Calculated properties

| Formula | Symmetry | Case | Functional | Remark | Surface energy [J/m²] |
|---|---|---|---|---|---|
| (100)-oriented ZrNbSb surface | No. 62 | 7.3 Å film | MACE-MPA-0 (machine-learned potential) | - | 1.85 |
| NbMo5 | C2/m | (010) surface, 4.5 Å film | r²SCAN | - | 2.89 |
| (10-10)-oriented Mg6Ir2Rh surface | No. 164 | 7.8 Å film | vdW-DF2 | doubtful: it includes the strain energy of another functional's geometry | 1.28 |
| (110)-oriented MgYPd2 surface | No. 123 | 7.1 Å film | HSE06 | doubtful: it includes the strain energy of another functional's geometry | 0.99 |
| (001)-oriented Sr8Ca surface | No. 139 | 11.8 Å film | HSE06 | doubtful: it includes the strain energy of another functional's geometry | 0.35 |
| (11-20)-oriented SrIrCuZn surface | No. 160 | 8.6 Å film | r2SCAN+SOC | - | 1.15 |
| (001)-oriented Sr4Sn2Bi5 surface | No. 10 | 9.9 Å film | r²SCAN | - | 0.44 |
| (101)-oriented Ti4FeRh surface | No. 123 | 5.7 Å film | PBEsol | - | 2.44 |
| (010)-oriented Ba2MgAl2As4 surface | No. 12 | 8.1 Å film | PBEsol | - | 0.87 |
| (10-10)-oriented SrPt2Ge surface | No. 194 | 7.5 Å film | r2SCAN+SOC | doubtful: it includes the strain energy of another functional's geometry | 1.34 |
| (110)-oriented PtPS surface | No. 198 | 8.2 Å film | MS-B86bl | doubtful: it includes the strain energy of another functional's geometry | 0.49 |
| Au2Ag3Zn6 | C2/m | (100) surface, 12.5 Å film | PET-OMat-S (machine-learned potential) | - | 0.63 |
| (001)-oriented Mg2YGa4 surface | No. 15 | 11.5 Å film | PBEsol | - | 1.01 |
| (110)-oriented Sc3AuAl2 surface | No. 123 | 12.0 Å film | r²SCAN | - | 1.35 |
| Ag4In | R-3m | (0001) surface, 11.7 Å film | PBEsol | - | 1.08 |
| (10-11)-oriented Fe2Co2Al surface | No. 166 | 9.9 Å film | TM | doubtful: it includes the strain energy of another functional's geometry | 3.31 |